First-principles data

Within PBEsol ΔSCF on r2SCAN+rVV10 geometries, an O atom (bonded to H and C) of intact adsorbed EtCOOH on adsorbate-free Si(100) with buckled Si-Si dimers in a p(2×2) arrangement (surface concentration Γ = 0.85 nm⁻²) (remark: not checked against measurements) is found to have a core-level O 1s binding-energy shift (relative to O bonded to H and C in gaseous EtCOOH) of -2.80 eV. Within PBEsol ΔSCF on r2SCAN+rVV10 geometries, a surface Ti atom (bonded to 8 Si, and to S of the adsorbate; level with the adsorbate-free surface's top heavy atom) beside intact adsorbed H2S on clean (001)-oriented C54 TiSi₂ surface (surface concentration Γ = 0.64 nm⁻²) (remark: its lab check passed, but had no case like this; the thin slab distorts; the surface is metastable, as it has a lower form; its calibration, in a metal, may not carry over; at best metastable, as a reacted form is lower) is found to have a BE(Ti 2p3/2) relative to the Fermi edge with single-line experimental calibration of 453.82 eV.